the decomposition of adsorbed SiIN(C(CH3)(NCH(CH3)2))(CH(CH3)2) to adsorbed N,N'-diisopropylacetamidinate and adsorbed SiI on the silicon-terminated (111) surface of CoSi2 (iPr-amd: N,N'-diisopropylacetamidinate) was studied in optB88-vdW//rev-vdW-DF2 (remark: not checked against measurements), where its reaction energy (each species adsorbed separately) equals 0.27 eV.

the gas-phase ion-pair formation e⁻ + Cu(OH)(Me-amd) → Cu(Me-amd)⁺ + OH⁻ + e⁻ (Me-amd: N,N'-dimethylacetamidinato) was studied in PBE0-D3(BJ)//ωB97X-D3(BJ) (remark: not checked against measurements), where its thermochemical threshold energy at 0 K equals 8.40 eV.

Within HSE06 ΔSCF on r2SCAN+rVV10 geometries, a C atom (bonded to 3 H and C; one of 8 alike) of intact adsorbed Ti(OiPr)4 on hydroxylated α-Al2O3(0001) (15.3 bridging OH/nm²) (0.73 nm⁻² coverage) (remark: not checked against measurements) is found to have a core-level C 1s binding-energy shift (relative to C bonded to 3 H and C in gaseous Ti(OiPr)4) of -0.60 eV.

An O atom (neighbours Ga at 1.83 Å (which has 4 O), Ga at 1.90 Å (4 O), Ga at 2.05 Å (4 O); 2.29 Å from the defect) at an O vacancy holding one H (charge -1; as H on metal; the missing O was bonded to 3 Ga; nearest metals Ga at 1.8 Å, Ga at 1.9 Å, Ga at 2.2 Å, Ga at 3.3 Å and Ga at 3.9 Å) in amorphous indium gallium oxide with an atomic In:Ga ratio of 1:5 was studied in r²SCAN (remark: such values missed their lab check; a learned potential made the glass; metals trap two of the electrons, and in HSE06 such forms are almost never as stable as charge +1), where its quadrupole coupling C_Q of ¹⁷O equals 5.37 MHz and its field-gradient asymmetry η equals 0.75.

Within scalar-relativistic ωB97M-V, an isolated pair of neutral S and Ir atoms (lowest electronic state found, relative to the separate atoms) (remark: not checked against measurements) is found to have an interaction energy (0.7 Å apart) of 556.9 eV, an interaction energy (0.8 Å apart) of 337.6 eV and an interaction energy (0.9 Å apart) of 205.5 eV.

Within transition-state theory on rev-vdW-DF2//r2SCAN+rVV10, the reaction N-H* + RuCpEt(CO)2 → N-RuEt(CO)2* + CpH (RuCpEt(CO)2 = dicarbonyl(cyclopentadienyl)(ethyl)ruthenium) on NH2/NH-terminated amorphous Si3N4 (4.3 NH2/nm², 4.3 NH/nm²) (A = 1.16 nm², P = 10 Pa) (remark: not checked against measurements; its edge-sharing tetrahedra may be unusually reactive; one patch of a glass that a learned potential made; the slab has a lower form) is found to have a Arrhenius activation energy of desorption of the gaseous product (250 °C) of 0.47 eV and a log10 of the rate constant of desorption of the gaseous product in s⁻¹ (250 °C) of 12.4.

a parallel bilayer of ZrS2 on H-MoTe2 with its upper layer shifted 1/6 of the cell's long diagonal from AbA AbC stacking (sites lettered from the bottom, anions in capitals, strained to a common lattice, AbA BcA is at 1/3) was studied in r2SCAN+rVV10 (remark: not checked against measurements; rough, as the gap is nearly or fully closed), where its energy relative to AbA BcA stacking equals 51.53 meV per unit cell, its interlayer spacing between the facing atomic planes equals 3.569 Å and its electrostatic potential step (vacuum above minus below) equals -305.9 mV.

Within RPBE//rev-vdW-DF2, the elementary step cyclo[C(CHCH)CHCHCHCH]* → cyclo[C(CCH)CHCHCHCH]* + H* on the Al/Co-terminated CoAl(110) surface (remark: not checked against measurements) is found to have a reaction energy (each species adsorbed separately) of -0.24 eV.